the reaction Ru(Me-amd)2(CO)2(g) + 10 N2O(g) → Ru(s) + 6 CO2(g) + 4 HCN(g) + 7 H2(g) + 10 N2(g) (Me-amd: N,N'-dimethylacetamidinate) was studied in RPBE//rev-vdW-DF2 (remark: this method missed its lab check, putting depositions too far uphill), where its ΔE_rxn (electronic) equals -17.88 eV, its Gibbs reaction energy at 200 °C, all gases at 1 bar each equals -30.46 eV, its Gibbs reaction energy at 300 °C, all gases at 1 bar each equals -32.63 eV and its Gibbs reaction energy at 400 °C, all gases at 1 bar each equals -34.83 eV.
the reaction MoOCl4(g) + 2 chd(g) → Mo(s) + 2 C6H6(g) + 1/2 O2(g) + 4 HCl(g) (chd: 1,3-cyclohexadiene) was studied in rev-vdW-DF2 (remark: this method missed its lab check, putting depositions too far uphill), where its ΔE_rxn (electronic) equals 2.84 eV, its Gibbs reaction energy at 200 °C, all gases at 1 bar each equals 0.29 eV, its Gibbs reaction energy at 300 °C, all gases at 1 bar each equals -0.16 eV and its Gibbs reaction energy at 400 °C, all gases at 1 bar each equals -0.61 eV.
the reaction 6 Al(CH3)3(g) + 1/2 [ScCl3]2(g) → Al3Sc(s) + 3 AlCl(g) + 18 CH3(g) was studied in RPBE//rev-vdW-DF2 (remark: this method missed its lab check, putting depositions too far uphill), where its ΔE_rxn (electronic) equals 34.49 eV, its Gibbs reaction energy at 200 °C, all gases at 1 bar each equals 23.69 eV, its Gibbs reaction energy at 300 °C, all gases at 1 bar each equals 21.78 eV and its Gibbs reaction energy at 400 °C, all gases at 1 bar each equals 19.90 eV.
the reaction Ru(EtCp)2(g) + 1/2 [AlH(CH3)2]3(g) → RuAl(s) + 1/2 Al(CH3)3(g) + 2 cyclo[C(CHCH3)CHCHCHCH](g) + H2(g) + 3/2 CH4(g) was studied in optB88-vdW//rev-vdW-DF2 (remark: this method missed its lab check, putting depositions too far uphill), where its ΔE_rxn (electronic) equals 0.86 eV, its Gibbs reaction energy at 200 °C, all gases at 1 bar each equals -1.83 eV, its Gibbs reaction energy at 300 °C, all gases at 1 bar each equals -2.34 eV and its Gibbs reaction energy at 400 °C, all gases at 1 bar each equals -2.84 eV.
Within rev-vdW-DF2, the reaction Co(EtCp)2(g) + 2 SiH3N(CH3)2(g) → CoSi2(s) + 2 cyclo[C(CHCH3)CHCHCHCH](g) + 2 HN(CH3)2(g) + 3 H2(g) (remark: this method missed its lab check, putting depositions too far uphill) is found to have a ΔE_rxn (electronic) of 0.77 eV, a Gibbs reaction energy at 200 °C, all gases at 1 bar each of -1.93 eV, a Gibbs reaction energy at 300 °C, all gases at 1 bar each of -2.44 eV and a Gibbs reaction energy at 400 °C, all gases at 1 bar each of -2.96 eV.
the reaction Rh(acac)(CO)2(g) + 5 O2(g) → Rh(s) + 7 CO2(g) + 7/2 H2(g) (acac: acetylacetonate) was studied in rev-vdW-DF2 (remark: this method missed its lab check, putting depositions too far uphill), where its ΔE_rxn (electronic) equals -20.10 eV, its Gibbs reaction energy at 200 °C, all gases at 1 bar each equals -22.98 eV, its Gibbs reaction energy at 300 °C, all gases at 1 bar each equals -23.47 eV and its Gibbs reaction energy at 400 °C, all gases at 1 bar each equals -23.97 eV.
the reaction Ir(EtCp)(cod)(g) + 39/2 H2(g) → Ir(s) + 15 CH4(g) (cod: 1,5-cyclooctadiene) was studied in r2SCAN+rVV10//rev-vdW-DF2 (remark: this method missed its lab check, putting depositions too far uphill), where its ΔE_rxn (electronic) equals -17.28 eV, its Gibbs reaction energy at 200 °C, all gases at 1 bar each equals -12.56 eV, its Gibbs reaction energy at 300 °C, all gases at 1 bar each equals -12.15 eV and its Gibbs reaction energy at 400 °C, all gases at 1 bar each equals -11.68 eV.
Within r2SCAN+rVV10//rev-vdW-DF2, the reaction NbI5(g) + 2 SiCl4(g) + 13/2 H2(g) → NbSi2(s) + 8 HCl(g) + 5 HI(g) (remark: this method missed its lab check, putting depositions too far uphill) is found to have a ΔE_rxn (electronic) of 8.13 eV, a Gibbs reaction energy at 200 °C, all gases at 1 bar each of 5.30 eV, a Gibbs reaction energy at 300 °C, all gases at 1 bar each of 4.74 eV and a Gibbs reaction energy at 400 °C, all gases at 1 bar each of 4.18 eV.
the reaction Ir(CH2CHCH2)(CO)3(g) → Ir(s) + 13/4 C(s) + 3/2 CO2(g) + 5/4 CH4(g) was studied in r2SCAN+rVV10//rev-vdW-DF2 (remark: this method missed its lab check, putting depositions too far uphill), where its ΔE_rxn (electronic) equals -3.64 eV, its Gibbs reaction energy at 200 °C, all gases at 1 bar each equals -4.33 eV, its Gibbs reaction energy at 300 °C, all gases at 1 bar each equals -4.47 eV and its Gibbs reaction energy at 400 °C, all gases at 1 bar each equals -4.60 eV.
Within r2SCAN+rVV10//rev-vdW-DF2, the reaction 50/3 CuAl2(s) + [Cu(Me-amd)]2(g) → 8/3 Al4C3(s) + 56/3 CuAl(s) + 4 AlN(s) + 9 H2(g) (Me-amd: N,N'-dimethylacetamidinate) (remark: this method missed its lab check, putting depositions too far uphill) is found to have a ΔE_rxn (electronic) of -17.41 eV, a Gibbs reaction energy at 200 °C, all gases at 1 bar each of -22.47 eV, a Gibbs reaction energy at 300 °C, all gases at 1 bar each of -23.08 eV and a Gibbs reaction energy at 400 °C, all gases at 1 bar each of -23.70 eV.
the reaction Co(iPr-dad)2(g) + 3/2 Si2Cl6(g) → CoSi(s) + 2 SiCl2(g) + 2 CH3CN(g) + 3/2 C2H4(g) + 9/2 C2H2(g) + 5 HCl(g) + 2 NH3(g) (iPr-dad: 1,4-diisopropyl-1,4-diazabutadiene) was studied in optB88-vdW//rev-vdW-DF2 (remark: this method missed its lab check, putting depositions too far uphill), where its ΔE_rxn (electronic) equals 20.09 eV, its Gibbs reaction energy at 200 °C, all gases at 1 bar each equals 7.60 eV, its Gibbs reaction energy at 300 °C, all gases at 1 bar each equals 5.31 eV and its Gibbs reaction energy at 400 °C, all gases at 1 bar each equals 3.02 eV.
the reaction Cu(hfac)2(g) + 4 AlH3(N(CH3)3)(g) → CuAl2(s) + 2 AlH2(hfac)(g) + 4 N(CH3)3(g) + 4 H2(g) (hfac: hexafluoroacetylacetonate) was studied in optB88-vdW//rev-vdW-DF2 (remark: this method missed its lab check, putting depositions too far uphill), where its ΔE_rxn (electronic) equals -2.91 eV, its Gibbs reaction energy at 200 °C, all gases at 1 bar each equals -6.24 eV, its Gibbs reaction energy at 300 °C, all gases at 1 bar each equals -6.87 eV and its Gibbs reaction energy at 400 °C, all gases at 1 bar each equals -7.51 eV.
the reaction TiCl4(g) + SiCl4(g) + 4 H2(g) → TiSi(s) + 8 HCl(g) was studied in RPBE//rev-vdW-DF2 (remark: this method missed its lab check, putting depositions too far uphill), where its ΔE_rxn (electronic) equals 5.93 eV, its Gibbs reaction energy at 200 °C, all gases at 1 bar each equals 4.47 eV, its Gibbs reaction energy at 300 °C, all gases at 1 bar each equals 4.16 eV and its Gibbs reaction energy at 400 °C, all gases at 1 bar each equals 3.86 eV.
Within RPBE//rev-vdW-DF2, the reaction 8 Mo(s) + (CH3)2NNH2(g) → 2 Mo2C(s) + 2 Mo2N(s) + 4 H2(g) (remark: not checked against measurements) is found to have a ΔE_rxn (electronic) of -1.41 eV, a Gibbs reaction energy at 200 °C, all gases at 1 bar each of -3.95 eV, a Gibbs reaction energy at 300 °C, all gases at 1 bar each of -4.28 eV and a Gibbs reaction energy at 400 °C, all gases at 1 bar each of -4.63 eV.
Within rev-vdW-DF2, the reaction 2 IrSi(s) + SiH2I2(g) → 1/2 Ir4Si5(s) + 1/2 SiI4(g) + H2(g) (remark: not checked against measurements) is found to have a ΔE_rxn (electronic) of -0.35 eV, a Gibbs reaction energy at 200 °C, all gases at 1 bar each of -0.48 eV, a Gibbs reaction energy at 300 °C, all gases at 1 bar each of -0.50 eV and a Gibbs reaction energy at 400 °C, all gases at 1 bar each of -0.52 eV.
the reaction Ni(iPr-dad)2(g) + 2 SiH2I2(g) → NiSi2(s) + 2 CH3C(CH2)NH2(g) + 2 CH2CNH(g) + 3 C2H4(g) + 4 HI(g) (iPr-dad: 1,4-diisopropyl-1,4-diazabutadiene) was studied in rev-vdW-DF2 (remark: this method missed its lab check, putting depositions too far uphill), where its ΔE_rxn (electronic) equals 7.64 eV, its Gibbs reaction energy at 200 °C, all gases at 1 bar each equals 0.65 eV, its Gibbs reaction energy at 300 °C, all gases at 1 bar each equals -0.66 eV and its Gibbs reaction energy at 400 °C, all gases at 1 bar each equals -1.96 eV.